Simulation summary

| Formula | Symmetry | Theory | Average interband ε_2 from 800 to 2500 nm | Mean absorption cross section per unit volume of a small sphere in water at wavelengths from 700 to 1350 nm [μm² per μm³] | Mean absorption cross section per unit volume of a small sphere in water at wavelengths from 400 to 700 nm [μm² per μm³] |
|---|---|---|---|---|---|
| tetragonal Li2PtSi | P4/nmm | r2SCAN | 18.5 | 8.2 | 25.4 |
| AuGa | P213 | r2SCAN | 36.6 | 2.1 | 5.9 |